Q: What does PBEsol give for Sr2Si3 (Cmcm)?
A: The heat of formation is -0.45 eV atom⁻¹.

Q: What does BEEF-vdW give for TaSe2 (R-3m)?
A: The heat of formation is -0.74 eV atom⁻¹.

Task: estimate the PBEsol result for BeHg5Te6 (P3m1).
Answer: heat of formation -0.14 eV atom⁻¹

Task: estimate the r2SCAN result for CsPbBr3 (R-3c).
Answer: heat of formation -1.61 eV atom⁻¹

Task: estimate the rev-vdW-DF2 result for NbPt2Se6 (C2/m).
Answer: heat of formation -0.42 eV atom⁻¹

Q: What does PBEsol give for Tl2HgSnS4 (C2)?
A: The heat of formation is -0.32 eV atom⁻¹.

Q: What does HSE06 give for TaVW6 (Cmmm)?
A: The heat of formation is -0.07 eV atom⁻¹.

Q: What does PBEsol give for CuZrP2 (P4/nmm)?
A: The heat of formation is -0.86 eV atom⁻¹.

Task: estimate the PBEsol result for Ta3Mn8Cd (P3m1).
Answer: heat of formation -0.16 eV atom⁻¹

Q: What does PBEsol give for CoIr5Si3 (I-4m2)?
A: The heat of formation is -0.42 eV atom⁻¹.

Q: What does mBEEF give for HfZr2NbSe8 (I4/mmm) (remark: doubtful: it includes the strain energy of another functional's geometry)?
A: The heat of formation is -0.82 eV atom⁻¹.

Q: What does HSE06 give for Zr4Ag3Pt5Sn4 (P-43m) (remark: doubtful: it includes the strain energy of another functional's geometry)?
A: The heat of formation is -0.67 eV atom⁻¹.